{"formula": "one added water molecule (whole or as two hydroxyls) in amorphous Ga-Zn oxide (Ga:Zn = 1:5)", "case": "at a site beside a void where it rests at charge 0 as two hydroxyls, with O bonded to Ga at 1.83 Å, Zn at 1.89 Å, and O bonded to Zn at 1.97 Å, Zn at 2.07 Å, Fermi level at the conduction band minimum, against water vapour", "xc": "DD-PBE0", "remark": "a learned potential made the glass; not checked against measurements, and a related check on crystals missed; without dispersion; one site in one model; includes a lasting rearrangement of the glass", "formation energy of the defect in the 0 charge state [eV]": -0.76}
{"formula": "Ir(CH2CHCH2)2(CH2CCH2) adspecies on the Si-terminated (011) surface of IrSi (cell axes b < a < c)", "xc": "optB88-vdW//rev-vdW-DF2", "remark": "the same calculation in rev-vdW-DF2 missed its lab check", "formation energy relative to Ir(s), CH4(g) and H2(g) [eV]": 7.72}
{"formula": "CH3CH2CH2 on the mixed aluminum/scandium-terminated Al3Sc (111) surface", "xc": "optB88-vdW//rev-vdW-DF2", "remark": "the same calculation in rev-vdW-DF2 missed its lab check", "formation energy (reference species: CH4(g), H2(g)) [eV]": 1.45}
{"formula": "CH3CC adsorbed on Al-terminated theta-CuAl2(001)", "xc": "optB88-vdW//rev-vdW-DF2", "remark": "the same calculation in rev-vdW-DF2 missed its lab check; the surface itself rearranges", "formation energy (reference species: CH4(g), H2(g)) [eV]": 3.50}
{"formula": "CHNH2 adsorbed on Ir(111) precovered with 9.7 F per nm²", "case": "1.03 nm² cell", "xc": "RPBE//rev-vdW-DF2", "remark": "the same calculation in rev-vdW-DF2 missed its lab check on clean surfaces", "formation energy E_f with respect to gaseous CH4, NH3 and H2 [eV]": 0.27, "change in adsorbate binding energy from the clean surface (positive = weakened, negative = strengthened) [eV]": -0.88}
{"formula": "cyclo[CCHCHCHCH] adsorbed on Si-terminated CoSi2(111)", "xc": "rev-vdW-DF2", "remark": "this method missed its lab check", "formation energy (reference species: CH4(g), H2(g)) [eV]": 5.64}
{"formula": "an O vacancy in amorphous In-Zn oxide (In:Zn = 1:2)", "case": "mean over 8 sites with 1 In + 3 Zn around the O site, Fermi level at the conduction band minimum, against ½O2", "xc": "hybrid DFT (HSE06)", "remark": "a learned potential made the glass; not checked against measurements", "formation energy of the defect in the +2 charge state [eV]": 2.69}
{"formula": "PF2/MoSi2(10-11) (hexagonal phase, Si termination)", "xc": "RPBE//rev-vdW-DF2", "remark": "the same calculation in rev-vdW-DF2 missed its lab check; the surface itself rearranges", "formation energy E_f with respect to gaseous HF, PH3 and H2 [eV]": -1.17}
{"formula": "atomic H on C6H6-precovered Ru(0001) (1.3 C6H6/nm²)", "case": "periodic surface cell of 1.59 square nanometres", "xc": "rev-vdW-DF2", "remark": "this method missed its lab check on clean surfaces", "formation energy relative to H2(g) [eV]": -0.63}
{"formula": "SiH3 on tetragonal WSi2(112) with Si termination", "xc": "RPBE//rev-vdW-DF2", "remark": "the same calculation in rev-vdW-DF2 missed its lab check; some starts fell apart, so it may be short-lived", "formation energy (reference species: SiH4(g), H2(g)) [eV]": -0.55}
{"formula": "SiHCl2 on the mixed cobalt/silicon-terminated CoSi (100) surface", "xc": "r2SCAN+rVV10//rev-vdW-DF2", "remark": "the same calculation in rev-vdW-DF2 missed its lab check; the slab's lower magnetic state isn't used", "formation energy E_f with respect to gaseous HCl, SiH4 and H2 [eV]": -3.41}
{"formula": "MoO2(CH3C(O)CC(CH3)O)(acac) adsorbed on Mo(110)", "case": "acac: acetylacetonate", "xc": "RPBE//rev-vdW-DF2", "remark": "the same calculation in rev-vdW-DF2 missed its lab check; close to its periodic image, so may depend on the cell's size", "energy of formation from Mo(s), CH4(g), H2O(g) and H2(g) [eV]": 10.17}